MnSb3P4O16 (Pm, monoclinic)
functional: r2SCAN+U
Mn 3d PDOS at EF (states/eV/Mn atom): 0.75
Sb 5s PDOS at EF (states/eV/Sb atom): 0.22
Sb 5p PDOS at EF (states/eV/Sb atom): 0.030
P 3p PDOS at EF (states/eV/P atom): 0.011
O 2p PDOS at EF (states/eV/O atom): 0.11

NbTiSr2O6 (P4/mmm, tetragonal)
functional: r2SCAN+U
Sr 4d PDOS at EF (states/eV/Sr atom): 0.030
Ti 3d PDOS at EF (states/eV/Ti atom): 0.89
Nb 4d PDOS at EF (states/eV/Nb atom): 0.92
O 2p PDOS at EF (states/eV/O atom): 0.031

Ir5NbMg2B2 (P4/mbm, tetragonal)
functional: r2SCAN
Nb 4d PDOS at EF (states/eV/Nb atom): 1.11
Ir 5d PDOS at EF (states/eV/Ir atom): 0.22
B 2p PDOS at EF (states/eV/B atom): 0.083

Cu2UGe2 (I4/mmm, tetragonal)
functional: r2SCAN
U 6d PDOS at EF (states/eV/U atom): 0.31
U 5f PDOS at EF (states/eV/U atom): 0.95
Cu 3d PDOS at EF (states/eV/Cu atom): 0.066
Ge 4s PDOS at EF (states/eV/Ge atom): 0.014
Ge 4p PDOS at EF (states/eV/Ge atom): 0.18

Au3Rh2Zr3 (P-62m, hexagonal)
functional: r2SCAN
Zr 4d PDOS at EF (states/eV/Zr atom): 0.93
Rh 4d PDOS at EF (states/eV/Rh atom): 0.24
Au 5d PDOS at EF (states/eV/Au atom): 0.14

AlNi12Co3 (P4/mmm, tetragonal)
functional: r2SCAN
Co 3d PDOS at EF (states/eV/Co atom): 1.09
Ni 3d PDOS at EF (states/eV/Ni atom): 0.76
Al 3p PDOS at EF (states/eV/Al atom): 0.18

rock-salt lanthanum monoselenide (Fm-3m, cubic)
functional: r2SCAN+rVV10
La 5d PDOS at EF (states/eV/La atom): 0.87
La 4f PDOS at EF (states/eV/La atom): 0.23
Se 4p PDOS at EF (states/eV/Se atom): 0.066

Sn2CuPd6 (P4_2/mnm, tetragonal)
functional: r2SCAN
Pd 4d PDOS at EF (states/eV/Pd atom): 0.29
Cu 3d PDOS at EF (states/eV/Cu atom): 0.12
Sn 5s PDOS at EF (states/eV/Sn atom): 0.079
Sn 5p PDOS at EF (states/eV/Sn atom): 0.46

Al2PdRh (P4/mmm, tetragonal)
functional: r2SCAN
Rh 4d PDOS at EF (states/eV/Rh atom): 0.65
Pd 4d PDOS at EF (states/eV/Pd atom): 0.24
Al 3p PDOS at EF (states/eV/Al atom): 0.28

Ga4Au4Ba3 (Immm, orthorhombic)
functional: r2SCAN
Ba 5d PDOS at EF (states/eV/Ba atom): 0.67
Au 5d PDOS at EF (states/eV/Au atom): 0.096
Ga 4s PDOS at EF (states/eV/Ga atom): 0.063
Ga 4p PDOS at EF (states/eV/Ga atom): 0.85

Zn11AuZr (C2/m, monoclinic)
functional: r2SCAN
Zr 4d PDOS at EF (states/eV/Zr atom): 0.92
Au 5d PDOS at EF (states/eV/Au atom): 0.043
Zn 3d PDOS at EF (states/eV/Zn atom): 0.005

AuPtMgLa (R3m, rhombohedral)
functional: r2SCAN
La 5d PDOS at EF (states/eV/La atom): 0.69
La 4f PDOS at EF (states/eV/La atom): 0.091
Pt 5d PDOS at EF (states/eV/Pt atom): 0.11
Au 5d PDOS at EF (states/eV/Au atom): 0.039

In3ZnLa (I4mm, tetragonal)
functional: r2SCAN
La 5d PDOS at EF (states/eV/La atom): 0.31
La 4f PDOS at EF (states/eV/La atom): 0.11
Zn 3d PDOS at EF (states/eV/Zn atom): 0.004
In 5s PDOS at EF (states/eV/In atom): 0.038
In 5p PDOS at EF (states/eV/In atom): 0.14

Au2AgY5 (I4/mcm, tetragonal)
functional: r2SCAN
Y 4d PDOS at EF (states/eV/Y atom): 1.11
Ag 4d PDOS at EF (states/eV/Ag atom): 0.051
Au 5d PDOS at EF (states/eV/Au atom): 0.076

AmCuBaS3 (Cmcm, orthorhombic)
functional: r2SCAN
Ba 5d PDOS at EF (states/eV/Ba atom): 0.051
Cu 3d PDOS at EF (states/eV/Cu atom): 0.093
Am 6d PDOS at EF (states/eV/Am atom): 0.057
Am 5f PDOS at EF (states/eV/Am atom): 1.83
S 3p PDOS at EF (states/eV/S atom): 0.17

CuAu3Zn4 (R-3m)
functional: r2SCAN
Cu 3d PDOS at EF (states/eV/Cu atom): 0.058
Au 5d PDOS at EF (states/eV/Au atom): 0.056
Zn 3d PDOS at EF (states/eV/Zn atom): 0.005

Sn3Ir2RhMg3 (P-62m, hexagonal)
functional: r2SCAN
Rh 4d PDOS at EF (states/eV/Rh atom): 0.46
Ir 5d PDOS at EF (states/eV/Ir atom): 0.60
Sn 5s PDOS at EF (states/eV/Sn atom): 0.073
Sn 5p PDOS at EF (states/eV/Sn atom): 0.44

In3RuLa2 (P6_3/mmc, hexagonal)
functional: r2SCAN
La 5d PDOS at EF (states/eV/La atom): 0.33
La 4f PDOS at EF (states/eV/La atom): 0.042
Ru 4d PDOS at EF (states/eV/Ru atom): 0.45
In 5s PDOS at EF (states/eV/In atom): 0.018
In 5p PDOS at EF (states/eV/In atom): 0.15

NiZr4 (P-1, triclinic)
functional: r2SCAN
Zr 4d PDOS at EF (states/eV/Zr atom): 0.97
Ni 3d PDOS at EF (states/eV/Ni atom): 0.43

Rh4SrSb12 (Im-3, cubic)
functional: r2SCAN
Sr 4d PDOS at EF (states/eV/Sr atom): 0.25
Rh 4d PDOS at EF (states/eV/Rh atom): 0.66
Sb 5s PDOS at EF (states/eV/Sb atom): 0.12
Sb 5p PDOS at EF (states/eV/Sb atom): 0.29

Sn3Ru2Sr (Cmcm, orthorhombic)
functional: r2SCAN
Sr 4d PDOS at EF (states/eV/Sr atom): 0.45
Ru 4d PDOS at EF (states/eV/Ru atom): 0.86
Sn 5s PDOS at EF (states/eV/Sn atom): 0.028
Sn 5p PDOS at EF (states/eV/Sn atom): 0.29

Zn2Cu10Y (Fmmm, orthorhombic)
functional: r2SCAN
Y 4d PDOS at EF (states/eV/Y atom): 0.79
Cu 3d PDOS at EF (states/eV/Cu atom): 0.099
Zn 3d PDOS at EF (states/eV/Zn atom): 0.011

Pt2BiTe3 (P-3m1, trigonal)
functional: r2SCAN+rVV10
Bi 6s PDOS at EF (states/eV/Bi atom): 0.024
Bi 6p PDOS at EF (states/eV/Bi atom): 0.85
Pt 5d PDOS at EF (states/eV/Pt atom): 0.20
Te 5s PDOS at EF (states/eV/Te atom): 0.029
Te 5p PDOS at EF (states/eV/Te atom): 0.31

rock-salt HfN (Fm-3m)
functional: r2SCAN
Hf 5d PDOS at EF (states/eV/Hf atom): 0.46
N 2p PDOS at EF (states/eV/N atom): 0.10